Simulation summary

Al1 Ga2 Te3 (C2/m, no. 12) by r²SCAN+rVV10 -> ρ 4.91 g/cc, decomposition energy (negative if stable) 0 meV atom⁻¹, E_coh per atom 3.30 eV per atom
Cd8 Cu16 S7 Se24 Si8 Te1 (Cm, no. 8) by r²SCANh -> computed band gap with SOC 1.51 eV, ρ 5.23 g/cc, decomposition energy (negative if stable) 9 meV atom⁻¹
(110)-oriented La1 Se5 Sr4 surface (I4/mmm, no. 139), slab: large by DFT-r2SCAN -> ΔE_H* (r2SCAN) -0.011 eV
O12 Sr4 Ti1 Zr3 (P-1, no. 2) by DFT-HSE06 -> net magnetization 0.00 μ_B/atom
Al1 Ga3 P4 (I-42m, no. 121) by DFT-HSE06 -> computed minimum direct band gap 2.29 eV, computed band gap with SOC 2.24 eV
MgZn4O5 (P3m1) by r²SCAN+rVV10 -> ρ 5.17 g/cc, decomposition energy (negative if stable) 26 meV atom⁻¹, E_coh per atom 4.17 eV per atom
(001)-oriented La4 Sn1 Te3 surface (I4/mmm, no. 139) by r²SCAN+rVV10 -> specific surface energy 0.65 J/m²
Ag16Hg7RuSi8O32 (P1) by DFT-r2SCAN -> cell volume per atom 14.1 Å3/atom